With MS-PBEl, we obtain for rhombohedral Ca2ZrPbO6 [R3] a mean electron effective mass of 0.69 m_e.
With PBEsol, we obtain for tetragonal Mg2TeSe [P4/mmm] (1 + 1 superlattice) a mean electron effective mass of 0.24 m_e.
Calculations on monoclinic Bi2Ge2O7 [C2/m] with PBEsol yield a mean electron effective mass of 0.53 m_e.
Calculations on monoclinic Li2YSbTe4 [P2/m] with LDA (remark: doubtful) yield a mean electron effective mass of 0.26 m_e.
With r2SCAN, we obtain for monoclinic BeZnTe2 [Cm] (remark: doubtful) a mean electron effective mass of 0.41 m_e.
With PBEsol, we obtain for orthorhombic RbMgAuSe2 [Cmme] a mean electron effective mass of 0.32 m_e.
Calculations on RbSr2TaO5 [Immm] with PBEsol yield a mean electron effective mass of 1.40 m_e.
With r2SCAN+D3(BJ)-ATM, we obtain for orthorhombic RbSc2F7 [Cmmm] a mean electron effective mass of 2.49 m_e.